K2Al2O(PO4)2 (space group P-1) was studied in r²SCAN, where its shortest P–O bond length equals 1.49 Å, its shortest Al–O bond length equals 1.69 Å and its shortest K–O bond length equals 2.68 Å.